Calculated properties

1. bcc Mo Σ3(110) twist GB with Ni solute, GB solute coverage = 1.19 atoms nm⁻²: RPBE (remark: the same calculation in r2SCAN missed its lab check) solute segregation energy from its most stable site in bulk Mo to the most favourable segregation site (negative for exothermic segregation) -0.36 eV
2. rocksalt CaO with 8 Ca replaced by Ba in a supercell of 16 formula units, one quasi-random structure, cell and atomic positions fully optimized: LDA (remark: not checked against measurements) mixing energy relative to 0.5 rock-salt CaO + 0.5 rock-salt BaO 219.6 meV per formula unit
3. ordered Hf0.5Zr0.5O2 (Pc, No. 7), interstitial hydrogen adjacent to yttrium incorporated on the zirconium sublattice, polar orthorhombic phase, Hf and Zr in alternate (001) planes, charge -2, atom: O with 2 Hf at 2.06 to 2.32 Å, 1 Zr at 2.21 Å, 1 Y at 2.22 Å and 3 O at 2.41 to 2.59 Å, 2.2 Å from the defect: PBEsol ΔSCF on r2SCAN geometries (remark: such values missed their lab check) ΔE_B(O 1s) relative to the same site in the perfect lattice -0.40 eV, ΔE_B(O 1s) relative to the perfect-crystal O site average -0.63 eV
4. H-covered diamond(110), reaction SiH3(g) + H* → SiH4(g) (abstraction by a radical) at a surface C atom, 1.07 nm² cell: r2SCAN+rVV10 d(Si–H) at the TS (bond formed) 1.67 Å, transition-state interatomic distance of the C–H bond broken in the reaction 1.51 Å, lower limit of the transition-state imaginary frequency 1041 cm-1
5. N vacancy with added F near the interface of Si3N4 on the polar faces of GaN, 1.2 Å into amorphous Si3N4 from interface 1 (Ga face, (0001), of GaN): r2SCAN (remark: one site in one model; the same calculation in HSE06 missed its lab check) energy of the +2/0 transition level relative to the valence-band edge of GaN 1.71 eV
6. a-Ga-Zn-O (cation ratio Ga:Zn = 5:1), Ga atom (bonded to 5 O at 1.86 to 2.13 Å) (the higher in coupling of 2 such), quenched, defect-free, sample ID 8: r2SCAN (remark: such values missed their lab check; a learned potential made the glass) NQCC C_Q for Ga-71 -14.3 MHz, η (EFG) 0.84
7. Ir(111) with a quarter monolayer of O adsorbed at fcc hollows in a (2×2) pattern, surface O atom (bonded to H and Ir, and to Si of the adsorbate; 1.1 Å above the adsorbate-free surface's top heavy atom) beside reacted SiH2(NMe2)2 (split into C4H12N2Si (on Ir and O), H (on O) and H (on Ir)), surface concentration Γ = 0.98 nm⁻²: r2SCAN ΔSCF on r2SCAN+rVV10 geometries (remark: its lab check passed, but had no case like this; other products may be lower) O 1s BE (vs. E_F, one-point calibration to experiment) 531.96 eV
8. unsupported (100) nanosheet comprising 6 cationic layers of orthorhombic Pca21-ZrO2, c as the polar axis, 2 O removed from each side per 26 Å² cell, 2 F added for every O removed: LDA on r2SCAN+rVV10 geometries (remark: not checked against measurements; the bare film is only metastable) reaction energy ΔE_r of the pristine film with HF, releasing H2O, per O replaced by 2 F (negative if favourable) -2.326 eV
9. amorphous Ga2O3, O atom (bonded to 3 Ga; 2.84 Å from the defect) at an O vacancy (charge 0; the missing O was bonded to 3 Ga; nearest metals Ga at 1.4 Å, Ga at 1.5 Å, Ga at 2.3 Å, Ga at 3.3 Å and Ga at 3.3 Å): LAK on r2SCAN geometries (remark: such values missed their lab check; a learned potential made the glass) ¹⁷O quadrupolar coupling constant C_Q 5.05 MHz
10. the reaction Ru(EtCp)(dmpd)* → Ru(cyclo[C(CH2CH3)CCHCHCH])(dmpd)* + H* on Ru(10-15) precovered with 1.2 dmpd per nm², 1.69 nm² cell, dmpd: 2,4-dimethylpentadienyl: harmonic transition-state theory on rev-vdW-DF2 (remark: this method missed its lab check on clean surfaces' barriers; may be too fast, as any rise to the separated fragments isn't counted) base-10 logarithm of the forward reaction rate constant in s⁻¹ at 200 °C 11.6, base-10 logarithm of the forward reaction rate constant in s⁻¹ at 300 °C 11.8, base-10 logarithm of the forward reaction rate constant in s⁻¹ at 400 °C 12.0, log10 of the unblocked reaction probability per gas-surface encounter at 300 °C (no blocking by the layer) 0.0
11. α-cristobalite SiO2(101) with 4.9 single silanols per nm², reaction O-WCl4* + N2H4 → O-WCl3(NHNH2)* + HCl (co-reactant's ligand exchange; following O-H* + WCl5 → O-WCl4* + HCl; the grafted W is bonded to one O and one OH of the surface), 1.63 nm² cell: r2SCAN+rVV10 (remark: other bonds change too) difference in zero-point energy between the separated products and the separated reactants (products minus reactants) -0.13 eV
12. aqueous oxidation of the Ge-H bond of GeH2(GeH3)-H (a cluster model of germanium) by peracetic acid with HF, extra explicit H2O: 3, etchant: 1 M and preassociated, oxidation: single-step: ωB97M-V/SMD//B3LYP-D4 (remark: this method missed its lab check; probably too high, as this functional overestimates saddles with a long O-O bond) electronic energy of the transition state relative to the separated reactants (Ge-O forms, H-O forms, Ge-H breaks, O-O breaks and 2 H transfers) 90.6 kJ/mol
13. ferroelectric o-phase (Pca21) Hf0.5Zr0.5O2 (111) layer between two grounded Ru (0001) contacts, 6 cation planes thick, ordered alloy, hcp Ru strained to fit the film, abrupt single-domain model, polarization counted from cubic fluorite, with Zn in place of all the outermost cations and 1 O removed for each outermost cation at its top interface, polarized away from the top interface, planes counted from the interface that the polarization points away from: r2SCAN+rVV10 (remark: not checked against measurements) out-of-plane polar cation–anion displacement δ_z in cation plane 2 0.12 Å, out-of-plane polar cation–anion displacement δ_z in cation plane 3 0.13 Å, out-of-plane polar cation–anion displacement δ_z in cation plane 4 0.13 Å, out-of-plane polar cation–anion displacement δ_z in cation plane 5 0.13 Å, out-of-plane polar cation–anion displacement δ_z in cation plane 6 0.17 Å
14. gas-phase reaction WCl4 + NH3 → WCl3(NH2) + HCl: ωB97M-V//PBE0-D3(BJ) (remark: not checked against measurements) ΔG_rxn at 500 K and 1 bar 32 kJ/mol, ΔG_rxn at 700 K and 1 bar 28 kJ/mol
15. amorphous phase of InGaZnO4 (3 K/ps quench), In atom (with a share of the trapped electrons; neighbours O at 2.17, 2.19, 2.23, 2.38 and 2.50 Å; nearest metal In at 2.86 Å; 1.93 Å from the defect) at an O vacancy holding one H (charge -1; as H on metal; the missing O was bonded to 2 In and 1 Zn; nearest metals In at 1.8 Å, In at 1.9 Å, Zn at 2.2 Å, Ga at 3.3 Å and Zn at 3.5 Å): r2SCAN (remark: not checked against measurements; a learned potential made the glass; it may ionize in a larger cell; metals trap two of the electrons, and in HSE06 such forms are almost never as stable as charge +1; without the cell's charged background, about 0.2 eV higher per unit of positive charge; with the core hole its sign may differ) initial-state In 1s core-level binding energy shift relative to the In average in the defect-free film 0.14 eV, initial-state indium 1s core-electron binding energy minus that of the same atom without the defect 0.33 eV
16. thermal ALD cycle RhF6 / purge / Zn(C2H5)2 / purge for Rh on Rh(111), doses: 10 Pa for 2 s then 100 Pa for 10 s, with 5 s purges: a mean-field microkinetic model on optB88-vdW//rev-vdW-DF2 (worse than guessing on published processes) (remark: this model missed its lab check; no growth of Rh; that may be false, as this functional puts deposition too far uphill) net Rh loading per cycle at T = 100 °C 0.00 atoms/nm²